DFT results

r2SCAN+rVV10 predicts that LiHg2GaCl4 in Fddd has a V/N of 28.6 Å3/atom.
r2SCAN predicts that Na2CaV4O12 in P4/nbm has a V/N of 13.9 Å3/atom.
r2SCAN+rVV10 gives NdYCl3 in C2/m a V/N of 27.0 Å3/atom.
r2SCAN gives La4PdGe in Pmmn a V/N of 28.1 Å3/atom.